Computed values

Within DFT-PBE, TaNbP2 [Cm] is found to have a mean distance d_avg of the 6 nearest atoms from the P site of 2.543 Å. Within DFT-PBE, BiPSe4 [Cm] is found to have a mean distance d_avg of the 6 nearest atoms from the P site of 2.719 Å. SbNb2PO10 [Pm] was studied in DFT (r2SCAN), where its mean distance d_avg of the 6 nearest atoms from the P site equals 1.892 Å. GaPS2Se2 [P2/m] was studied in PBE+D3(BJ), where its mean distance d_avg of the 6 nearest atoms from the P site equals 2.372 Å. Within DFT-PBEsol, BaSrP4O12 [P2/m] is found to have a mean distance d_avg of the 6 nearest atoms from the P site of 1.722 Å. Within DFT (r2SCAN), TaNb2P3 [C2/m] is found to have a mean distance d_avg of the 6 nearest atoms from the P site of 2.537 Å. Within DFT-PBE, PNbS5 [Pm] is found to have a mean distance d_avg of the 6 nearest atoms from the P site of 2.543 Å. PVSe2Te2 [P2/m] was studied in PBE+D3(BJ), where its mean distance d_avg of the 6 nearest atoms from the P site equals 2.567 Å.